## Ir₃Ca₅O₁₂ (P6̄2m)
PBE results
theoretical density: 6.43 g/cm^3
formation energy ΔEcp relative to the most competing phases: -78 meV/atom
cohesive energy: 5.40 eV per atom
N(EF): 0.52 per eV per atom

## 2H-gallium(II) sulfide
r2SCAN+D4 results
theoretical density: 3.92 g/cm^3
formation energy ΔEcp relative to the most competing phases: -91 meV/atom
experiment: density = 3.86 g/cm³ (298 K)

## LaAgCs₂F₆ (Fm3̄m)
r2SCAN results
theoretical density: 4.89 g/cm^3
formation energy ΔEcp relative to the most competing phases: 58 meV/atom
cohesive energy: 4.49 eV per atom

## Ir₂MnTc (Pmma)
PBEsol results
theoretical density: 16.77 g/cm^3
N(EF): 0.59 per eV per atom

## Nb₂CsI₇ (Fdd2)
r2SCAN+rVV10 results
theoretical density: 5.39 g/cm^3
formation energy ΔEcp relative to the most competing phases: 46 meV/atom
cohesive energy: 3.29 eV per atom

## PrPd2As2 (I4/mmm)
r2SCAN results
theoretical density: 8.70 g/cm^3
formation energy ΔEcp relative to the most competing phases: 26 meV/atom
N(EF): 0.28 per eV per atom

## CrCs₃O₄Cl (I4/mcm)
r2SCAN results
theoretical density: 3.83 g/cm^3
formation energy ΔEcp relative to the most competing phases: 71 meV/atom
cohesive energy: 4.14 eV per atom

## manganese(II) orthosilicate (Mn₂SiO₄) (I4̄2m)
r2SCAN results
theoretical density: 3.57 g/cm^3
cohesive energy: 5.61 eV per atom
experiment: Mn2SiO4 (olivine, Pnma): density = 4.128 g/cm³ (298 K, X-ray)

## OsU (Pmma)
r2SCAN results
theoretical density: 19.99 g/cm^3
cohesive energy: 6.96 eV per atom
N(EF): 0.46 per eV per atom

## Bi₂Si₂O₅ (C2)
r2SCAN+rVV10 results
theoretical density: 5.73 g/cm^3
formation energy ΔEcp relative to the most competing phases: 186 meV/atom
cohesive energy: 5.34 eV per atom

## titanium(III) chloride (TiCl₃) (C2/m), treated as non-magnetic
PBE results
theoretical density: 2.36 g/cm^3
cohesive energy: 4.03 eV per atom
experiment: TiCl3 (phase not stated): density = 2.66 g/cm³ (298 K, printed as relative density), cohesive energy = 3.93 eV per atom (heats of formation)

## Ru₂Tc₂ThB₄ (P4₂)
r2SCAN results
theoretical density: 9.74 g/cm^3
formation energy ΔEcp relative to the most competing phases: 48 meV/atom
cohesive energy: 6.70 eV per atom
N(EF): 0.74 per eV per atom

## KFeF3 (I4/mcm)
r2SCAN results
theoretical density: 3.64 g/cm^3
formation energy ΔEcp relative to the most competing phases: 10 meV/atom
cohesive energy: 4.32 eV per atom

## InMnCo₂ (Fm3̄m)
r2SCAN results
theoretical density: 8.67 g/cm^3
cohesive energy: 3.74 eV per atom
N(EF): 0.41 per eV per atom

## Sn₂Ga₄Mn₆Li (Amm2)
r2SCAN results
theoretical density: 6.63 g/cm^3
formation energy ΔEcp relative to the most competing phases: 48 meV/atom
cohesive energy: 3.15 eV per atom
N(EF): 0.33 per eV per atom

## MnHf(BO3)2 (R-3)
PBE results
theoretical density: 5.52 g/cm^3
formation energy ΔEcp relative to the most competing phases: 13 meV/atom
cohesive energy: 6.66 eV per atom

## LN (LiNbO₃) (R3̄c)
PBE results
theoretical density: 4.10 g/cm^3
formation energy ΔEcp relative to the most competing phases: 50 meV/atom
cohesive energy: 6.12 eV per atom
experiment: LiNbO3 (ilmenite, R3c): density = 4.628 g/cm³ (single crystal)

## tricobalt tetroxide (Co₃O₄) (Cmmm)
r2SCAN+U+rVV10 results
theoretical density: 5.87 g/cm^3
formation energy ΔEcp relative to the most competing phases: 167 meV/atom
N(EF): 0.20 per eV per atom
experiment: Co3O4 (Fd-3m): density = 6 g/cm³

## NH₂Se₂Br₂ (P1̄)
r2SCAN+D4 results
theoretical density: 3.76 g/cm^3
formation energy ΔEcp relative to the most competing phases: 185 meV/atom

## FeMgCsSe₃ (Cmcm)
r2SCAN+rVV10 results
theoretical density: 4.48 g/cm^3
formation energy ΔEcp relative to the most competing phases: 57 meV/atom
cohesive energy: 3.69 eV per atom

## mercurous oxide (Hg₂O) (C2/c)
r2SCAN+rVV10 results
theoretical density: 12.36 g/cm^3
cohesive energy: 1.74 eV per atom

## barium orthothiophosphate (Ba₃P₂S₈) (P3̄m1)
r2SCAN+rVV10 results
theoretical density: 3.68 g/cm^3
formation energy ΔEcp relative to the most competing phases: -41 meV/atom
cohesive energy: 4.46 eV per atom

## KFeO3 (Fd-3m)
r2SCAN+U results
theoretical density: 3.81 g/cm^3
formation energy ΔEcp relative to the most competing phases: 261 meV/atom

## scandium oxybromide (ScOBr) (Pmmn)
r2SCAN+rVV10 results
theoretical density: 3.87 g/cm^3
formation energy ΔEcp relative to the most competing phases: -35 meV/atom
cohesive energy: 5.93 eV per atom